Calculated properties

IrCaSi3 (No. 107) / r²SCAN / ρph(300 K) along the best-conducting direction (r2SCAN): 27.97 μΩ·cm / r2SCAN electrical resistivity anisotropy ratio (max/min): 1.30 / phonon-limited resistivity at 77 K from the Ziman formula (r2SCAN): 4.25 μΩ·cm / r2SCAN phonon-limited TCR at 300 K: 0.383 % per K / Drude relaxation time at 300 K (r2SCAN): 7.4 fs / plasma energy ħω_p (r2SCAN): 4.46 eV
NiCu2O4 (No. 15) / r2SCAN+U / heat of formation: -0.68 eV per atom